First-principles data

We ran PBEsol+DMFT on a (101̄0)-oriented surface of Ti₃IrCo₂ (space group P3̄m1, #164) (film thickness 3.7 Å) and found that its maximum long-time d-shell magnetic moment in the paramagnetic phase is 0.214 μB, its largest instantaneous d-shell magnetic moment is 1.619 μB and its QP mass enhancement is 1.234.
We ran PET-OMAD-S (machine-learned potential) on Y₄PdAg₂Ga (space group R3̄m, #166) and found that its C44 is 28.08 GPa, its ν_H is 0.331, its longitudinal wave velocity of the polycrystalline aggregate is 4.064 km/s, its aggregate shear-wave velocity V_S is 2.041 km/s and its Debye temperature from elastic constants is 242.7 K.
When Sc₂CuSe (space group Cmcm, #63) is calculated with PBEsol, the electronic density of states near the Fermi level (within about 0.2 eV) is 0.641 states/eV per atom, the Hill-averaged shear modulus G_H is 41.84 GPa, the VRH Young's modulus is 108.9 GPa, the ν_H is 0.302, the longitudinal wave velocity of the polycrystalline aggregate is 5.315 km/s and the aggregate shear-wave velocity V_S is 2.833 km/s.
We ran r2SCAN on a neutral native Zr interstitial in Ca₂ZrPd₉ (space group P4/mmm, #123) (24-atom host supercell, chemical potentials taken from the elemental phases) (remark: doubtful: the cell, or its vacuum, may be too small for this result) and found that its E_f is 1.69 eV.
We ran r2SCAN on the (101) surface of NaPoSe2 (space group I41/amd) (5.3 Å film) and found that its electronic density of states near the Fermi level (within about 0.2 eV) is 0.380 states/eV per atom.
When MgCd2Te3 (space group P3m1) is calculated with PBEsol, the theoretical largest spacing between adjacent energy levels near the Fermi level is 1.001 eV and the theoretical HOMO-LUMO energy gap ΔE_HL is 1.001 eV.
We ran HSE06 on a Sc atom occupying a Zn lattice site in stannite Cu₂ZnSiTe₄ (space group I4̄2m, #121) (substitution level 1/5) (remark: doubtful) and found that its substitution energy is -0.49 eV.
We ran PBEsol on a neutral Se-on-Pb antisite (site 5 of 5) in Mg₂Pb₅S₅Se₂ (space group Cm, #8) (42-atom host supercell) (remark: doubtful: it relaxed to a cell whose proportions differ from the given one's by over 8%) and found that its theoretical largest spacing between adjacent energy levels near the Fermi level is 0.204 eV and its theoretical HOMO-LUMO energy gap ΔE_HL is 0.204 eV.